(010) face of orthorhombic NiSi (Pnma, b shortest), initially bare, with hydrogen adsorbed at an areal density of 0.9 atoms nm⁻², reaction H(g) → H(surface), 1.13 nm² cell; r2SCAN+rVV10 (remark: not checked against measurements; the starting surface has a lower form); coverage-averaged reaction energy, 0 → this coverage: -3.00 eV